A surface N atom (bonded to H and Si, and to V of the adsorbate; donating an H bond to N; level with the adsorbate-free surface's top heavy atom) beside the adsorbed product of the step N-H* + VO(OiPr)3 → N-VO(OiPr)2* + iPrOH on (0001)-oriented β-Si3N4 with surface concentrations of 6.0 × 10¹⁴ NH2/cm² and 6.0 × 10¹⁴ NH/cm² (coverage 0.67 per nm²) was studied in r²SCAN+rVV10 (remark: the product may have lower forms), where its bonded N–H distance equals 1.02 Å, its bonded N–Si distance equals 1.74 Å, its substrate–adsorbate bond distance d(N–V) equals 1.83 Å and its donated H-bond length (H···N) equals 1.96 Å.